{"formula": "InGaZnO4 (amorphous, quench rate = 3 K/ps)", "case": "Ga atom (bonded to 4 O; to 5 O without the defect; 2.05 Å from the defect) at an O vacancy holding one H (charge -1; as H on metal; the missing O was bonded to 2 Ga and 1 Zn; nearest metals Zn at 1.4 Å, Ga at 1.4 Å, Ga at 2.0 Å, Zn at 3.4 Å and Zn at 3.7 Å)", "xc": "LAK on r2SCAN geometries", "remark": "such values missed their lab check; a learned potential made the glass; it may ionize in a larger cell; metals trap two of the electrons, and in HSE06 such forms are almost never as stable as charge +1", "quadrupole coupling C_Q of ⁷¹Ga [MHz]": -26.7}